At the r²SCAN ΔSCF on r²SCAN+rVV10 geometries level, an F atom (bonded to C; one of 2 alike) of intact adsorbed hexafluorobutadiene on hydroxylated monoclinic ZrO₂(1̄11) surface (4.5 bridging OH/nm²) (coverage 0.75 × 10¹⁴ cm⁻²) (remark: not checked against measurements) shows a F 1s core-electron binding-energy shift relative to molecular C₄F₆ in the gas phase, F bound to C at 1.31 Å of -1.70 eV, an initial-state part of the F 1s shift (relative to F bonded to C in gaseous C4F6, F-C 1.31 Å) of -0.72 eV and a final-state (screening) part of the F 1s shift (relative to F bonded to C in gaseous C4F6, F-C 1.31 Å) of -0.98 eV. At the rev-vdW-DF2 level, the band of the B-O stretch of O bonded to B and Si (mixed with the B-O stretch of O bonded to B and Hf; one mode per cell) at the reacting site after the step B-O-H* + HfCl4 → B-O-HfCl3* + HCl (earlier: BCl3 binds at O-H and loses Cl as HCl, then H2O replaces the grafted group's Cl with OH, releasing HCl (twice)) on α-cristobalite SiO2(101) with 4.9 single silanols per nm² (1.6 nm² cell) (remark: not checked against measurements; the product may have lower forms) shows an infrared band strength per cell for out-of-plane polarisation of 350 km/mol. At the ωB97X-D3(BJ) level, gaseous NbO(OH)(OiPr)2⁺ (doublet, cation of: hydroxodiisopropoxooxoniobium) shows a Hirshfeld spin population on the terminal O atom bonded to the central Nb of 0.03, a Hirshfeld ρ_s(OH ligand) of 0.00, a lowest Hirshfeld spin population on one isopropoxo ligand of 0.02 and a highest Hirshfeld spin population on one isopropoxo ligand of 0.96. At the DFT (r2SCAN) level, substitutional V on the Mo site in amorphous MoN (averaged over the different sites) (remark: a learned potential made the glass) shows a QTAIM charge of V of 1.50 e, a Bader volume of V of 8.7 Å^3, a magnetic moment on V of 0.2 μB and a nearest-neighbor distance of V of 1.93 Å. At the r²SCAN+rVV10 level, one HCl molecule in vitreous GeSe₂ (saddle point at a single cell's diffusion bottleneck, whose center is 1.69 Å from the closest atom of the guest-free glass, closest contact d(H–Se) = 2.20 Å) (remark: a learned potential made the glass; the gas only turns or shifts at the saddle; the barrier is only a lower bound for its path; a lower path may be missing; the top is approximate, as no saddle converged) shows a net charge of the molecule from Bader analysis of -0.07 e, a bond length r of the molecule of 1.325 Å, a max. glass-atom displacement of 1.69 Å, a host strain energy of 0.87 eV and a residual strain energy E_strain after removing the gas of 0.37 eV. According to r²SCAN+rVV10, a near-interface oxygen interstitial in a-SiO₂/ML-MoS₂ (0.2 Å into the monolayer MoS2 from interface 1, bonded to 1 S at charge 0, bonded to 1 S at charge -2) (remark: one site in one model; includes a wider rearrangement of the stack; not converged with the cell's size; a charge may be bound only by the small cell; the same calculation in HSE06 missed its lab check) has an effective correlation energy U (negative for negative-U behavior), charge state -1 of 0.12 eV. At the HSE06 on r²SCAN geometries level, an In atom (bonded to 5 O at 2.11 to 2.19 Å) in amorphous multicomponent oxide with In, Ga and Zn cations in a mole ratio of 2:3:1 (defect-free, melt-quenched sample 6) (remark: such values missed their lab check, which had only other elements; a learned potential made the glass) shows a ¹¹⁵In quadrupolar coupling constant C_Q of 332 MHz. At the LAK on r²SCAN geometries level, an H atom (neighbours Zn at 1.64 Å (which has 3 O), Zn at 1.80 Å (3 O); nearest O at 2.85 and 2.92 Å) at an O vacancy holding one H (charge 0; as H on metal; the missing O was bonded to 1 In and 3 Zn; nearest metals Zn at 1.8 Å, Zn at 2.3 Å, Zn at 2.3 Å, In at 3.1 Å and Zn at 3.6 Å) in amorphous multicomponent oxide with In, Ga and Zn cations in a mole ratio of 2:1:2 (remark: a learned potential made the glass; this form is never the stable one in HSE06) shows an integrated s spin density within the atom's PAW sphere of 0.019 electrons. According to r²SCAN+rVV10//rev-vdW-DF2, the reaction HI* → H* + I* on Rh(111) precovered with 3.0 CH2CHCH2 per nm² (1.01 nm² cell) (remark: the same calculation in rev-vdW-DF2 missed its lab check on clean surfaces' barriers; an adsorbed state may be short-lived; the saddle is mainly another motion than the bond's breaking; the slab's lower magnetic state isn't used) has a barrier height from the adsorbed reactant to the transition state of 0.13 eV. At the DFT (r2SCAN) level, an unsupported 1.24-nm-thick nanosheet with (010) faces, made of titanium disilicide (TiSi₂) (Fddd) (axes labelled so that a is shortest and c longest, 18-layer slab, both surfaces Si-terminated, cut plane 0.72 Å above the next Ti layer, 4.9 Cl atoms/nm² in an ordered overlayer on the upper surface, T = 300 K, transport along [100], atomic-sphere projection) shows a relative contribution of atomic layer 18 from the top (silicon) to the ballistic conductance of 2.8 %. According to HSE06 ΔSCF on r²SCAN geometries, the (Oᵢ + Ga_Si) complex in 4H-silicon carbide (4H polytype, charge +1, on the Si site with 4 C at 1.88 to 1.89 Å and the C site with 4 Si at 1.88 to 1.90 Å, atom: Ga with 3 C at 1.93 to 1.97 Å and 1 O at 2.08 Å, part of the defect) (remark: such values missed their lab check, which had only other elements) has a Ga 2p XPS chemical shift vs. Ga on the Si site (q = -1) of 1.80 eV. At the HSE06 on r²SCAN+rVV10 geometries level, PtSSe (S-Pt-Se from the top) on ZrS₂ in the AbC BcA stacking (registry given bottom first, anions in caps, strained to a shared lattice constant a) (remark: not checked against measurements) shows a VBM relative to the vacuum level above (at 0.41 of the way from Γ to K) of -6.966 eV, a layer 1 contribution to the VBM (layers counted from the bottom) of 2 %, a layer 2 contribution to the VBM (layers counted from the bottom) of 98 %, an energy of the conduction band bottom at M with the top-side vacuum level set to zero of -5.889 eV, a proportion of the conduction-band-edge state localised in layer 1 from the bottom of 99 % and a proportion of the conduction-band-edge state localised in layer 2 from the bottom of 1 %. According to RPBE//r²SCAN+rVV10, the ligand transfer F* + TiCl4 → Cl* + TiFCl3, which hands Cl to a top Sc atom (originally bonded to 5 F; already with 1 Cl in place of as many F) on fivefold-coordinated site on ScF₃(100) (in-plane supercell area: 1.62 nm2) (remark: not checked against measurements; other bonds change too) has a reaction energy from the separated reactants to the separated products of 0.09 eV. According to hybrid DFT (HSE06), B on Al's site next to interstitial H in wurtzite AlN (P63mc) (net spin 0 μB at charge +1 and 1 μB at charge 0) (remark: one charge is never the lowest (negative U); such barriers missed their lab check, and real ones can be far lower) has an electron capture barrier E_b (classical, CCD, initial charge state q = +1) of 0.11 eV, an electron capture barrier from Marcus theory (initial charge state +1) of 0.01 eV and a classical hole capture barrier at charge 0 from the configuration coordinate diagram of 1.95 eV. At the ωB97X-D3(BJ) level, the reactant-side complex (gas-phase ligand exchange, PtH(CH₃)(CO)₂ + BH₃ → PtH₂(CO)₂ + BH₂CH₃) (singlet state) shows a B–C separation for the bond created by the reaction of 3.07 Å and a B–C Mayer BO (bond made in the reaction) of 0.00. At the r²SCAN+rVV10//rev-vdW-DF2 level, CHCNH adsorbed on Pt(111) (remark: the same calculation in rev-vdW-DF2 missed its lab check) shows a formation energy E_f with respect to gaseous CH₄, NH₃ and H₂ of 3.01 eV. At the HSE06+D3(BJ) level, V_W near the a-HfO₂/1L-WS₂ interface (3.1 Å inside the 1L-WS₂ from interface 2, site with 6 bonds to S) (remark: one site in one model; a metastable level; the carrier is trapped on other atoms nearby; this method missed its lab check) shows an optical (0 → -1) transition level above the monolayer WS₂ VBM of 0.92 eV, a Franck-Condon relaxation energy in charge state -1 after the vertical transition from 0 of 0.22 eV, an optical (-1 → 0) transition level above the monolayer WS₂ VBM of 0.48 eV, a Franck-Condon relaxation energy in charge state 0 after the vertical transition from -1 of 0.21 eV and a ΔQ (0/-1) of 1.8 amu^½ Å. According to hybrid DFT (HSE06), a V_As–H complex near the Al₂O₃/cation-terminated In₀.₅Ga₀.₅As(001) interface (7.9 Å beneath interface 1 in In₀.₅Ga₀.₅As, upper cation-terminated (001) In₀.₅Ga₀.₅As–Al₂O₃ interface) (remark: one site in one model; not checked against measurements) has an E_b(H) at constant q = +1 (vs. free H atom, E_b > 0 means bound) of 1.90 eV, an E_b(H) at constant q = 0 (vs. free H atom, E_b > 0 means bound) of 2.82 eV, a binding energy relative to an isolated H atom (positive if bound) with the Fermi level at the valence band maximum of In₀.₅Ga₀.₅As of 2.32 eV, an energy cost of removing the bound H as a free atom with E_F at mid-gap of In₀.₅Ga₀.₅As of 2.33 eV and an energy released on binding a free H atom with the Fermi level at the bottom of the In₀.₅Ga₀.₅As conduction band of 2.59 eV. According to rev-vdW-DF2, the band of the antisymmetric Hf-O stretch of O bonded to three Hf (mixed with the skeletal bend at Hf bonded to three Cl and three O; the lower in wavenumber of 2 such; one mode per cell) at the reacting site before the step O-H* + O-HfCl3* → (O)2HfCl2* + HCl (earlier: HfCl4 binds at O-H and loses Cl as HCl; one surface proton had also moved) on hydroxylated m-HfO₂(001) with 7.6 bridging OH/nm² (slab model with a cell area of 1.1 nm²) (remark: such values missed their lab check in r2SCAN+rVV10; less sure, as it couples to atoms that were held) has a wave number (harmonic) of 584 cm^-1. According to transition-state theory on r²SCAN+rVV10, the etch step Cl2(g) → Cl (held as an anion, near the surface but with no covalent bond to it) + Cl (on its neighbour Si), with the surface's Si-Si parted (the first reaction of Cl2 near the Si-Si back bond of (*Si)2(*SiH)SiCl) on dimer-reconstructed Si(100)-(2×1) surface with each dimer atom capped by one H (in-plane supercell area: 1.18 nm2) (remark: this method missed its lab check on barriers; a lower path may exist; a structure isn't fully relaxed; another bond may react more easily) has a log10 of the rate per vacant site in s⁻¹ for barrier crossing from the gas phase, 1 Torr and 25 °C of -2.7, a log10 of the rate per vacant site in s⁻¹ for barrier crossing from the gas phase, 1 Torr and 250 °C of -0.4, a log10 of the rate per vacant site in s⁻¹ for barrier crossing from the gas phase, 1 Torr and 600 °C of 1.0, a log10 k_ads→TS (s⁻¹) at 25 °C, adsorbed state as reactant of 3.1, a log10 k_ads→TS (s⁻¹) at 250 °C, adsorbed state as reactant of 7.0 and a log10 k_ads→TS (s⁻¹) at 600 °C, adsorbed state as reactant of 9.1. At the hybrid DFT (HSE06) level, Sr on Ga's site in beta-Ga2O3 (C2/m) (charge +2, spin 3/2, on the Ga site with 6 O at a mean 2.00 Å, about Cs symmetry, nucleus: Sr with 7 O at 2.33 to 2.76 Å, part of the defect, 2.38 Å from the atom with the most spin) (remark: a lower, rearranged state exists; a state with opposed spins is lower; the ground state is unsure; the isotropic part lacks core polarization) shows a smallest-magnitude principal value of the ⁸⁷Sr hyperfine tensor of -1.17 MHz, an intermediate-magnitude principal value of the ⁸⁷Sr hyperfine tensor of -2.33 MHz and a ⁸⁷Sr hyperfine principal component A_zz (largest in magnitude) of -6.21 MHz. According to rev-vdW-DF2 with spin-orbit coupling, a 180°-twisted MgI₂ bilayer with AbC AcB stacking (stacking sequence read from the bottom up, capital letters denote anions) (remark: not checked against measurements) has an electrostatic potential offset Δφ of the upper layer relative to the lower (averaged over atomic positions) of 7.5 mV. According to DD-PBE0 on HSE06 geometries, the (Mg_Al + Mg_Al) complex in theta-aluminium oxide (charge 0, spin 1, on the Al site with 6 O at a mean 1.93 Å and the Al site with 6 O at a mean 1.93 Å, about Ci symmetry, nucleus: Mg with 6 O at 1.96 to 2.13 Å, part of the defect, 2.13 Å from the atom with the most spin, mean of 2 alike) (remark: the isotropic part lacks core polarization) has an A_iso(²⁵Mg) of 0.89 MHz and an anisotropic ²⁵Mg hyperfine coupling constant b (A∥ = a + 2b) of -0.16 MHz. At the DFT (r2SCAN) level, an O atom (bonded to 2 In and 2 Zn; 2.89 Å from the defect) at interstitial H (charge -1; as H on metal; nearest metals Zn at 1.6 Å, Zn at 1.8 Å, Zn at 2.9 Å, In at 2.9 Å and In at 3.1 Å) in In-Zn-O in the amorphous phase (In:Zn at. ratio 2:1) (remark: not checked against measurements; a learned potential made the glass; usually not the lowest form at this charge; without the cell's charged background, about 0.2 eV higher per unit of positive charge; with the core hole its sign may differ) shows an initial-state ΔBE(O 1s) vs. the O mean in the defect-free film of -0.15 eV and an initial-state oxygen 1s core-electron binding energy minus that of the same atom without the defect of -0.03 eV.